DFT results

Hf4Zr4C4N (space group C2/m) by HISS (remark: doubtful: the average over energy may be far from the value at the Fermi level itself, and can even change the other way) => average DOS within approximately ±0.4 eV of the Fermi level 0.257 states/eV per atom
monoclinic Ti3CuAl2 (space group P2/m, no. 10), Co atom occupying a Cu lattice site, site fraction 1/4 by vdW-DF3-opt2 => average DOS within approximately ±0.4 eV of the Fermi level 0.983 states/eV per atom
hexagonal Mg2Mo3O8 (space group P6_3mc, no. 186), Sn atom occupying a Mg lattice site (6-fold site), site fraction 1/4 by GGA-PBEsol (remark: doubtful: a label or description may not fit the structure that was computed) => average DOS within approximately ±0.4 eV of the Fermi level 0.197 states/eV per atom
fluorite-type CoSi2 (space group Fm-3m, no. 225) by HSE03 => average DOS within approximately ±0.4 eV of the Fermi level 0.294 states/eV per atom
tetragonal Ag2CuAlSe4 (space group I-4, no. 82) by GGA-PBEsol => average DOS within approximately ±0.4 eV of the Fermi level 0.595 states/eV per atom
hexagonal Ta4SnC2As (space group P-6m2, no. 187), neutral C vacancy defect, simulation box of 32 atoms by TASK => average DOS within approximately ±0.4 eV of the Fermi level 0.344 states/eV per atom
Ta3Cu (space group Pm-3n) by r2SCAN-L => average DOS within approximately ±0.4 eV of the Fermi level 1.135 states/eV per atom
Hf2VC3 (space group P-3m1) by MS-PBEl => average DOS within approximately ±0.4 eV of the Fermi level 0.317 states/eV per atom
orthorhombic Sc2Ni5Cu5 (space group Pmmm, no. 47), neutral Sc vacancy defect (next to 10 Cu and 8 Ni), simulation box of 24 atoms by GGA-PBEsol => average DOS within approximately ±0.4 eV of the Fermi level 0.783 states/eV per atom
HfFeP (space group Pnma) by MS-PBEl => average DOS within approximately ±0.4 eV of the Fermi level 0.625 states/eV per atom
hexagonal Hf2W2C3Si (space group P6_3/mmc, no. 194) by HSE => average DOS within approximately ±0.4 eV of the Fermi level 0.286 states/eV per atom, VRH shear modulus G 161.1 GPa, VRH Young's modulus 398.7 GPa, second-order elastic constant C11 453.5 GPa, second-order elastic constant C12 148.3 GPa, second-order elastic constant C13 163.8 GPa
trigonal Fe6Co5Pt (space group P-3m1, no. 164), Ru atom occupying a Fe lattice site (next to 8 Co and 6 Fe), site fraction 1/18 by r²SCAN => average DOS within approximately ±0.4 eV of the Fermi level 0.621 states/eV per atom, spin polarization P close to the Fermi level -55.88 %, total spin moment per cell 83.46 μB, highest spin magnetic moment among all atomic sites 3.198 μB
tetragonal Sr8ZnBi5 (space group I-4, no. 82) by DFT-LDA => average DOS within approximately ±0.4 eV of the Fermi level 0.416 states/eV per atom
TiCo4Au (space group F-43m) by r²SCAN (remark: doubtful) => average DOS within approximately ±0.4 eV of the Fermi level 0.990 states/eV per atom, spin polarization P close to the Fermi level -53.80 %, highest spin magnetic moment among all atomic sites 1.785 μB
hexagonal Mg3RhPd2Ga3 (space group P-62m, no. 189), Sn atom occupying a Mg lattice site, site fraction 1/9 by HSE => average DOS within approximately ±0.4 eV of the Fermi level 0.298 states/eV per atom
Pt7Cu (space group Fm-3m) by r²SCAN => average DOS within approximately ±0.4 eV of the Fermi level 1.129 states/eV per atom
B2 PdCu (space group Pm-3m, no. 221) by GGA-PBEsol => average DOS within approximately ±0.4 eV of the Fermi level 1.123 states/eV per atom
Fe11Si5 (space group Pm-3m), Sb substituting for Si (site 2 of 3), 1 in 10 by OFR2 => average DOS within approximately ±0.4 eV of the Fermi level 0.768 states/eV per atom, total spin moment per cell 26.56 μB, highest spin magnetic moment among all atomic sites 2.648 μB
tetragonal CdScBi (space group P4/nmm, no. 129) by SCAN => average DOS within approximately ±0.4 eV of the Fermi level 0.463 states/eV per atom
hexagonal Ti3Nb2Ge3 (space group P6_3/mcm, no. 193) by r2SCAN+SOC => average DOS within approximately ±0.4 eV of the Fermi level 0.672 states/eV per atom
Ta2Se (space group P4/nmm), Sb substituting for Ta (13-fold site), 12.5% Sb by vdW-DF-cx (remark: doubtful: the average over energy may be far from the value at the Fermi level itself, and can even change the other way) => average DOS within approximately ±0.4 eV of the Fermi level 0.514 states/eV per atom
trigonal RuI3 (space group P-31m, no. 162), neutral I vacancy defect, simulation box of 24 atoms by HSE06+D3(BJ) => average DOS within approximately ±0.4 eV of the Fermi level 0.167 states/eV per atom, spin polarization P close to the Fermi level -81.80 %, total spin moment per cell 5 μB, highest spin magnetic moment among all atomic sites 0.801 μB
Ti2TaAlC2 (space group P-3m1), Si substituting for C (next to 3 Ta and 3 Ti), 1 in 16 by GGA-PBEsol => average DOS within approximately ±0.4 eV of the Fermi level 0.342 states/eV per atom
Nb2Pd4InGa (space group Pmmm), Li substituting for Pd, 1 in 16 by HSE => average DOS within approximately ±0.4 eV of the Fermi level 0.511 states/eV per atom